DFT results

According to r2SCAN+rVV10, the reaction Hf(MeCp)2Me(OMe) → Hf(MeCp)2(OMe)* + Me* (Hf(MeCp)2Me(OMe) = methoxo(methyl)bis(methylcyclopentadienyl)hafnium) at a full inhibitor layer of butanethiol (bound by BuSH → C4H9S* + ½ H2; 6.1 per nm²) on pristine Cu(111) (slab cell with a surface area of 1.48 nm²) (remark: not checked against measurements; a surface atom is drawn up, over an unknown barrier; from a constrained structure, not a true saddle) has a transition-state energy (relative to the separated reactants) of 2.83 eV, an activation barrier (from the adsorbed state) of 3.38 eV and a shift of the transition-state energy by the inhibitor (inhibited less uninhibited surface, each at its best site) of 3.46 eV.

According to HSE06 on r2SCAN geometries, Cd solute atom at an Al lattice site near the I1 SF on (0001) of AlN (aluminum nitride) (P6$_{3}$mc, hexagonal) (defect charge of -1) (remark: not checked against measurements) has a segregation energy (on the site nearest the fault plane, negative if bound, from the side of the polar fault on which the guest's energy is lower) of 0.098 eV and a segregation energy (on the lowest site near the fault, negative if bound, from the side of the polar fault on which the guest's energy is lower) of -0.062 eV.

According to DFT (PBEsol), the band of the wag of BH2 bonded to Ge and Si (mixed with the bend of SiH bonded to B and two Si; the higher in wavenumber of 2 such; one mode per cell) at the reacting site after the step BH3(g) → BH2* + H* (at the two atoms of one dimer (bare Si and bare Ge)) on H/Si(001)-(2×1) (fully covered apart from the reacting sites) (A$_{cell}$ = 2.4 nm²) (remark: not checked against measurements; the product may have lower forms; rough, from few k-points) has an infrared intensity (per cell, summed over both in-plane directions) of 40 km/mol.

At the HSE06 on r2SCAN geometries level, an O atom (neighbours Ga at 1.89 Å (which has 4 O), Ga at 1.90 Å (5 O), Ga at 1.99 Å (4 O); 3.97 Å from the defect) at an O vacancy holding one H (charge +1; as H on metal; the missing O was bonded to 2 Ga and 1 Zn; nearest metals Zn at 1.9 Å, Ga at 2.1 Å, Ga at 2.2 Å, Ga at 3.2 Å and Zn at 3.2 Å) in amorphous Ga-Zn oxide (Ga:Zn = 1:1) (remark: such values missed their lab check; a learned potential made the glass) shows a quadrupole coupling C_Q of ¹⁷O of 4.79 MHz and a field-gradient asymmetry η of 0.39.

According to transition-state theory on ωB97M-V//r2SCAN+rVV10, the reaction O-H* + Ru(EtCp)(NC4H4) → O-Ru(EtCp)* + pyrrole (Ru(EtCp)(NC4H4) = (ethylcyclopentadienyl)(pyrrolyl)ruthenium) at a full inhibitor layer of acetic acid (bound by AcOH + OH* → C2H3O2* + H2O; 3.4 per nm²) on a-SiO$_{2}$ with an OH site density of 4.1 sites/nm² (at a gas pressure of 10 Pa, in a 1.45 nm² simulation cell) (remark: not checked against measurements; from a constrained structure, not a true saddle; one patch of a glass that a learned potential made; the separated products may be too high; the slab has a lower form; with estimated vibrations) has a log10 of the net rate per site in s⁻¹, ignoring competing reactions (150 °C) of -23.7, a log10 of the net rate per site in s⁻¹, ignoring competing reactions (250 °C) of -19.6 and a log10 of the net rate per site in s⁻¹, ignoring competing reactions (350 °C) of -16.8.

According to optB88-vdW//rev-vdW-DF2, the step Rh(CH$_{3}$C(O)CC(CH$_{3}$)O)* → Rh* + CH$_{3}$C(O)CC(CH$_{3}$)O* on the Al/Rh-terminated RhAl(110) surface (remark: the same calculation in rev-vdW-DF2 missed its lab check) has an activation barrier from the adsorbed reactant of 0.09 eV.

At the ωB97M-V//r2SCAN+rVV10 level, Ti(OEt)4 adsorbed on hydroxylated α-Al2O3(0001), with 15.3 bridging OH per nm² (intact molecule, surface coverage 0.73 nm^-2) (remark: not checked against measurements; counts from the monomer, though the vapour can be largely dimers) shows an adsorption energy (negative if bound) of -1.65 eV.

At the HSE06 hybrid DFT level, Ge substituting for Zr (Ge$_\text{Zr}$) in monoclinic zirconia (charge +1, spin 1/2, about C1 symmetry, nucleus: O with 1 Ge at 1.88 Å and 2 Zr at 2.15 to 2.28 Å, 2.62 Å from the atom with the most spin) shows a net p spin on the atom (in its PAW sphere) of 0.032 electrons.